PET-OMat-S (machine-learned potential) predicts that In₃Au₂CuSn₆ [P-3m1] has a K0 of 31 GPa. vdW-DF2 predicts that Ni₉Al₂Ge [P-3m1] (remark: doubtful) has a D(E) averaged from about 0.4 eV below to about 0.4 eV above EF of 0.763 states/eV per atom and a spin polarisation near the Fermi level of -24.34 %. PET-MAD-S 1.6 (machine-learned potential) predicts that GeSi3O8 [C2/m] (+2.25% biaxial strain in the (010) plane) has an E_strain of 11.27 meV per atom and a mean in-plane normal stress in the tension-positive convention of 9.209 GPa. DFT (PBEsol) gives ordered AlSb₀.₇₅P₀.₂₅ [P-43m] (lattice fixed to that of Ga₄Sb₃P) a nearest-neighbor distance averaged over all atoms of 2.497 angstrom and a mean distance between the aluminum site and the 4 closest atoms of 2.576 angstrom.